Q: What does r²SCAN give for Hf3Nb2C5 (R-3m)?
A: The formation energy is -0.98 eV/atom.

Task: estimate the LDA result for PbGa2O4 (Ama2) (remark: doubtful: it includes the strain energy of another functional's geometry).
Answer: formation energy -1.83 eV/atom

Q: What does GGA-PBEsol give for SnZnCu2Se3S (No. 1)?
A: The formation energy is -0.40 eV/atom.

Task: estimate the LDA result for a two-dimensional structure of NbMoSe4 (niobium molybdenum selenide) (No. 8) (1 layer) (remark: doubtful: it includes the strain energy of another functional's geometry).
Answer: formation energy -0.73 eV/atom

Q: What does GGA-PBE give for SnGeO4 (No. 5) (remark: doubtful: it includes the strain energy of another functional's geometry)?
A: The formation energy is -1.44 eV/atom.

Task: estimate the PET-OMat-S (machine-learned potential) result for Zr3MoC4 (zirconium molybdenum carbide) (No. 166).
Answer: formation energy -0.69 eV/atom

Task: estimate the PET-MAD-S 1.6 (machine-learned potential) result for TaNbN (tantalum niobium nitride) (No. 156).
Answer: formation energy -0.94 eV/atom

Q: What does vdW-DF-cx give for rock-salt BiY?
A: The formation energy is -1.00 eV/atom.
Measurements on it find a formation enthalpy of -44 kcal/mol, or -0.954 eV/atom (NaCl type).

Q: What does MACE-MPA-0 (machine-learned potential) give for a two-dimensional structure of PtHf4S8Te2?
A: The formation energy is -1.14 eV/atom.

Q: What does PET-OMat-S (machine-learned potential) give for a two-dimensional structure of GaSe (gallium selenide)?
A: The formation energy is -0.58 eV/atom.

Q: What does r²SCAN give for La4HfTi3O14 (R-3m) (remark: doubtful: it includes the strain energy of another functional's geometry)?
A: The formation energy is -3.72 eV/atom.

Q: What does PET-MAD-S 1.6+D3(BJ) (machine-learned potential) give for Sb4S3Se3 (No. 6)?
A: The formation energy is -0.33 eV/atom.